amorphous HfO2 with 6.7 OH per nm², inhibitor layer of butylsilane (bound by SiH3(nBu) + H* → SiC4H11* + H2), 1.19 nm² cell by HSE06-D3(BJ)//r²SCAN+rVV10 (remark: r2SCAN+rVV10 missed its lab check on layers' densities and losses; one patch of a glass that a learned potential made; this layer may not form) -> θ_sat, until sites run out or further molecules gain over 0.6 eV less than the first 4.2 molecules per nm²
clean (100) surface of TiN, inhibitor layer of 1,3-diisopropylimidazol-2-ylidene (bound by IiPr → C9H15N2* + ½ H2), 1.78 nm² of surface per supercell by RPBE//r²SCAN+rVV10 (remark: r2SCAN+rVV10 missed its lab check on layers' densities and losses; its electronic state is in doubt) -> θ_sat, until sites run out or further molecules gain over 0.5 eV less than the first 1.1 molecules per nm²
a-Ta2O5 (4.7 OH/nm²), inhibitor layer of (dimethylamino)trimethylsilane (bound by SiMe3(NMe2) + H* → SiC3H9* + C2H7N), 1.27 nm² of surface per supercell by ωB97M-V//r²SCAN+rVV10 (remark: r2SCAN+rVV10 missed its lab check on layers' densities and losses; one patch of a glass that a learned potential made; the slab has a lower form) -> θ_sat, until sites run out or further molecules gain over 0.7 eV less than the first 3.9 molecules per nm²
W (110), bare, inhibitor layer of butanethiol (bound by BuSH → C4H9S* + ½ H2), 1.48 nm² of surface per supercell by rev-vdW-DF2//r²SCAN+rVV10 (remark: r2SCAN+rVV10 missed its lab check on layers' densities and losses) -> θ_sat, until sites run out or further molecules gain over 2.0 eV less than the first 6.1 molecules per nm²